Calculated properties

crystal & system & theory & remark & apparent activation energy relative to the gas-phase reactant [eV] \\
\hline
reaction Ir(MeCp)(chd)* → Ir(cyclo[CH2CHCHCHCHCH])(MeCp)* + H* on Ir(211) precovered with 7.7 CO per nm² & 1.82 nm² cell, chd: 1,3-cyclohexadiene & optB88-vdW//rev-vdW-DF2 & the same calculation in rev-vdW-DF2 missed its lab check on clean surfaces' barriers; any barrier to entering the layer is left out & -1.53 \\